Calculated properties

* orthorhombic Al2In2P2AsSb (Pmm2): BLYP formation energy referenced to the Pmm2 phases of In4P2AsSb and Al4P2AsSb 22.25 meV/atom